Calculated properties

We ran GGA-PBEsol on the lanthanum copper arsenide LaCuAs (P6_3/mmc) (keeping the LaAgAs lattice) and found that its lowest q = 0 optical phonon frequency ν_opt (minus sign if imaginary) is 83.86 cm-1.

When SmBi2O4Br (P4/mmm) is calculated with mBEEF, the electronic density of states near the Fermi level (within about 0.2 eV) is 0.574 states/eV per atom, the spin polarization near the Fermi level is 100 % and the highest spin magnetic moment among all atomic sites is 5.034 μB.